DFT results

transition-state theory on rev-vdW-DF2//r²SCAN+rVV10 (no better than guessing on published processes) predicts that the initial uptake of bis(cyclopentadienyl)dihydridomolybdenum after the inhibitor aniline (100 Pa; a full layer wherever it stays) on bare Mo(110) versus amorphous SiO2 with 4.1 OH per nm² (precursor at 10 Pa) (remark: this method missed its lab check on sticking probabilities; first steps on ideal surfaces, not a film's selectivity; one patch of a glass that a learned potential made; the slab has a lower form; this approach missed its lab check on selectivity; uptake on Mo(110) is rough; uptake on SiO2 may be too high) has a log10 of the uptake rate on Mo(110) over that on SiO2 (350 °C) of -10.7.